Formula	Symmetry	Case	Method	Remark	Result
YSc₂Al₃N₆	P-3m1	neutral point defect v_Sc, cell size N_atoms = 48	PBEsol	doubtful: the moment doesn't fit the electron count, so bands are partly filled on this k-mesh	theoretical electronic gap between occupied and empty levels 0.000 eV
Ba₂In₂O₅	P4/mmm	point defect Cd_In, 1 out of 8	PBEsol0	-	theoretical electronic gap between occupied and empty levels 0.000 eV
laitakarite (Bi₄Se₃)	-	-	HSE06+D3(BJ)	-	theoretical electronic gap between occupied and empty levels 0.000 eV
Ga₃AlPSb₃	Amm2	point defect Se_Sb (next to 4 Ga), 1 out of 12	BLYP+D3	-	theoretical electronic gap between occupied and empty levels 0.000 eV
MgCu₂SnTe₄	I-42m	point defect Pb_Sn, 1 out of 4	r²SCAN0	-	theoretical electronic gap between occupied and empty levels 0.991 eV
Sn5Ge5Si6	P1	neutral Ge vacancy (site 2 of 5), 32-atom cell	HSE06	-	theoretical electronic gap between occupied and empty levels 0.000 eV
ordered Zr₀.₂Ti₀.₈S₂	P-3m1	neutral point defect Zrᵢ, cell size N_atoms = 45	r²SCAN+D3(BJ)	-	theoretical electronic gap between occupied and empty levels 0.000 eV
BaInVF₆	P3m1	neutral point defect Cuᵢ, cell size N_atoms = 27	HSE06	-	theoretical electronic gap between occupied and empty levels 0.066 eV; net μ_spin per cell 7 Bohr magnetons; maximum local spin moment 1.925 Bohr magnetons
beta-PbO₂	-	point defect Sn_Pb, 1 out of 8	LDA	-	theoretical electronic gap between occupied and empty levels 0.000 eV
LiOH	P4/nmm	neutral point defect v_H, cell size N_atoms = 24	r²SCAN+D3(BJ)	-	theoretical electronic gap between occupied and empty levels 1.486 eV
Ca₂NCl	P6₃/mmc	neutral point defect v_Cl, cell size N_atoms = 32	DD-RSH-CAM	-	theoretical electronic gap between occupied and empty levels 1.496 eV; net μ_spin per cell 1 Bohr magnetons; maximum local spin moment 0.014 Bohr magnetons
RaCuB₂O₅	C2	neutral point defect v_B, cell size N_atoms = 27	RS-DDH	-	theoretical electronic gap between occupied and empty levels 2.715 eV; net μ_spin per cell 4 Bohr magnetons; maximum local spin moment 0.795 Bohr magnetons
La2YNi	Pnma	neutral La interstitial, 32-atom cell	HSE06	-	theoretical electronic gap between occupied and empty levels 0.000 eV
Mg₆TiO₈	Fm-3m	point defect Ga_Mg, x_Ga = 16.7%	r²SCAN	-	theoretical electronic gap between occupied and empty levels 0.000 eV
kaliochalcite (KH₃Cu₂S₂O₁₀)	-	point defect Li_Cu, 1 out of 4	DSH	-	theoretical electronic gap between occupied and empty levels 4.212 eV; net μ_spin per cell 4 Bohr magnetons; maximum local spin moment 1.407 Bohr magnetons
Mg₃Zn₃S₄Te₂	P3m1	-	PBEsol+D3(BJ)	-	theoretical electronic gap between occupied and empty levels 0.094 eV